Ru(0001) with one fcc-bound H atom per top-layer Ru atom, Ta atom (in C16H40N4Ta, which has no bond to the surface; bonded to 4 N) of reacted Ta(NtBu)(NEt2)3 (turned into C16H40N4Ta (with H from the slab, with no bond to the surface)), adsorbed at a surface density of 0.63 × 10¹⁴ per cm² / r2SCAN+rVV10 (remark: other products may be lower) / distance from Ta to its nearest bonded N neighbour 1.77 Å / largest bond length d(Ta–N) 2.22 Å / perpendicular height above the outermost heavy atom of the adsorbate-free substrate 4.9 Å
OH/NH-terminated β-Si3N4(0001) with 6.0 OH nm⁻² and 6.0 NH nm⁻², Ta atom (in C10H31N5Ta, which has no bond to the surface; bonded to 5 N) of reacted Ta(NMe2)5 (turned into C10H31N5Ta (with H from the slab, with no bond to the surface)), adsorbed at a surface density of 0.67 × 10¹⁴ per cm² / r2SCAN+rVV10 (remark: the surface is metastable, as it has a lower form; other products may be lower) / distance from Ta to its nearest bonded N neighbour 1.94 Å / largest bond length d(Ta–N) 2.32 Å / perpendicular height above the outermost heavy atom of the adsorbate-free substrate 4.0 Å